DFT results

Compound & Space group & Case & Functional & Result & measured \\
\hline
Co2CuGe3 & Pnma & - & r2SCAN meta-GGA & density ρ 8.22 g cm⁻³; decomposition energy (negative if stable) 49 meV atom⁻¹; E_coh 4.18 eV atom⁻¹; N(E_F) 0.30 per eV per atom & - \\
CuHfSnO5 & P21, no. 4 & - & r2SCAN+rVV10 & density ρ 7.80 g cm⁻³; decomposition energy (negative if stable) 75 meV atom⁻¹ & - \\
GaTi2SiN5 & P21/c & - & r2SCAN meta-GGA & density ρ 4.28 g cm⁻³; decomposition energy (negative if stable) 69 meV atom⁻¹; E_coh 5.83 eV atom⁻¹; N(E_F) 0.19 per eV per atom & - \\
Ga2Te3 & Cmcm, no. 63 & - & r2SCAN+rVV10 & density ρ 5.25 g cm⁻³; E_coh 2.96 eV atom⁻¹ & Ga2Te3 (F-43m): cohesive energy 3.04 eV per atom (heats of formation); Ga2Te3 (cubic, F-43m): density 5.57 g/cm³ (298 K) \\
BiPaCl8 & Pnma, no. 62 & - & rev-vdW-DF2 & density ρ 3.71 g cm⁻³; decomposition energy (negative if stable) 48 meV atom⁻¹ & - \\
Sr2YSnN3 & P21/m, no. 11 & - & r2SCAN meta-GGA & density ρ 5.28 g cm⁻³; decomposition energy (negative if stable) 68 meV atom⁻¹; E_coh 4.62 eV atom⁻¹ & - \\
Ba2Ag4O3 & Cmmm & - & r2SCAN meta-GGA & density ρ 6.98 g cm⁻³; decomposition energy (negative if stable) 212 meV atom⁻¹; E_coh 3.83 eV atom⁻¹; N(E_F) 0.08 per eV per atom & - \\
Mg2CrBi & P4/nmm, no. 129 & - & r2SCAN+rVV10 & density ρ 5.54 g cm⁻³; decomposition energy (negative if stable) 319 meV atom⁻¹; E_coh 2.36 eV atom⁻¹; N(E_F) 0.42 per eV per atom & - \\
Ti2AsF & Pc, no. 7 & - & r2SCAN+rVV10 & density ρ 5.20 g cm⁻³; decomposition energy (negative if stable) 78 meV atom⁻¹; E_coh 5.28 eV atom⁻¹; N(E_F) 0.43 per eV per atom & - \\
Mg3Mn2N4 & R-3m, no. 166 & - & r2SCAN meta-GGA & density ρ 4.26 g cm⁻³; decomposition energy (negative if stable) 126 meV atom⁻¹; E_coh 4.12 eV atom⁻¹; N(E_F) 0.15 per eV per atom & - \\
AlVO3 & R-3, no. 148 & - & r2SCAN meta-GGA & density ρ 4.51 g cm⁻³; decomposition energy (negative if stable) 33 meV atom⁻¹; E_coh 6.31 eV atom⁻¹ & - \\
MnGaSi & P4/nmm, no. 129 & - & r2SCAN meta-GGA & density ρ 7.01 g cm⁻³; decomposition energy (negative if stable) 96 meV atom⁻¹; E_coh 3.71 eV atom⁻¹ & - \\
Pt2WO5 & Cm, no. 8 & - & r2SCAN meta-GGA & density ρ 9.91 g cm⁻³; decomposition energy (negative if stable) 103 meV atom⁻¹; E_coh 5.50 eV atom⁻¹; N(E_F) 0.24 per eV per atom & - \\
MoNiIrSi2 & P21/m, no. 11 & - & r2SCAN meta-GGA & density ρ 9.99 g cm⁻³; decomposition energy (negative if stable) 79 meV atom⁻¹; E_coh 5.87 eV atom⁻¹; N(E_F) 0.53 per eV per atom & - \\
L12 Ni3Cu & - & - & r2SCAN meta-GGA & density ρ 9.30 g cm⁻³; decomposition energy (negative if stable) 54 meV atom⁻¹; E_coh 4.41 eV atom⁻¹; N(E_F) 0.83 per eV per atom & - \\
Al5N4 & P3m1, no. 156 & - & r2SCAN meta-GGA & density ρ 3.14 g cm⁻³; decomposition energy (negative if stable) 28 meV atom⁻¹; E_coh 5.55 eV atom⁻¹; N(E_F) 0.05 per eV per atom & - \\
SbSiTe4 & P-1, no. 2 & no spin & r2SCAN+rVV10 & density ρ 5.41 g cm⁻³; E_coh 3.03 eV atom⁻¹ & - \\
MoAu5P4 & P4/mmm & - & r2SCAN+rVV10 & density ρ 11.28 g cm⁻³; decomposition energy (negative if stable) 253 meV atom⁻¹; E_coh 3.89 eV atom⁻¹; N(E_F) 0.28 per eV per atom & - \\
Ca3Mg2Fe(CO3)6 & P-1, no. 2 & - & r2SCAN+U & density ρ 3.01 g cm⁻³; decomposition energy (negative if stable) 0 meV atom⁻¹ & - \\
AlBN2 & Cmc21, no. 36 & - & r2SCAN meta-GGA & density ρ 2.84 g cm⁻³; decomposition energy (negative if stable) 153 meV atom⁻¹; E_coh 6.19 eV atom⁻¹ & - \\
Zn2FeScO5 & Pm, no. 6 & - & r2SCAN+U & density ρ 4.96 g cm⁻³; decomposition energy (negative if stable) 13 meV atom⁻¹ & - \\
ZrTiCr2Ge2 & P-62m & - & r2SCAN meta-GGA & density ρ 6.71 g cm⁻³; decomposition energy (negative if stable) 64 meV atom⁻¹; E_coh 4.67 eV atom⁻¹; N(E_F) 0.42 per eV per atom & - \\
LaPd2Al3 & P6/mmm, no. 191 & - & r2SCAN meta-GGA & density ρ 6.44 g cm⁻³; decomposition energy (negative if stable) -41 meV atom⁻¹; E_coh 4.70 eV atom⁻¹; N(E_F) 0.42 per eV per atom & - \\
RhSbSe & P213, no. 198 & - & r2SCAN+rVV10 & density ρ 8.46 g cm⁻³; decomposition energy (negative if stable) -133 meV atom⁻¹; E_coh 4.42 eV atom⁻¹ & density 8.56 g/cm³ (pyrite type, 298 K, ordered, X-ray density) \\
CuFe2O4 & Imma, no. 74 & - & r2SCAN+U & density ρ 5.34 g cm⁻³; decomposition energy (negative if stable) 40 meV atom⁻¹ & CuFe2O4 (spinel): density 5.42 g/cm³ (293 K) \\
Co6InN3 & Cmcm, no. 63 & - & r2SCAN meta-GGA & density ρ 5.29 g cm⁻³; decomposition energy (negative if stable) 106 meV atom⁻¹; E_coh 4.43 eV atom⁻¹; N(E_F) 0.46 per eV per atom & - \\
Ni3Fe2CrO7F & Imma, no. 74 & - & r2SCAN+U & density ρ 5.31 g cm⁻³; decomposition energy (negative if stable) 48 meV atom⁻¹ & - \\
TiBi2 & I4/mcm, no. 140 & - & r2SCAN+rVV10 & density ρ 10.73 g cm⁻³; E_coh 3.54 eV atom⁻¹; N(E_F) 0.296 per eV per atom & - \\
Mg2Al2O5 & C2/m, no. 12 & - & r2SCAN meta-GGA & density ρ 3.58 g cm⁻³; decomposition energy (negative if stable) 59 meV atom⁻¹; E_coh 5.89 eV atom⁻¹ & - \\
Sr3Nb2CS4 & Cmmm, no. 65 & - & r2SCAN meta-GGA & density ρ 3.91 g cm⁻³; decomposition energy (negative if stable) 479 meV atom⁻¹; E_coh 5.15 eV atom⁻¹; N(E_F) 0.28 per eV per atom & - \\
TiMo2Be2C4 & R-3m, no. 166 & - & r2SCAN meta-GGA & density ρ 6.29 g cm⁻³; E_coh 6.42 eV atom⁻¹; N(E_F) 0.065 per eV per atom & - \\
La3FeAl2O9 & P-3c1, no. 165 & - & r2SCAN+U & density ρ 6.54 g cm⁻³; decomposition energy (negative if stable) 18 meV atom⁻¹ & - \\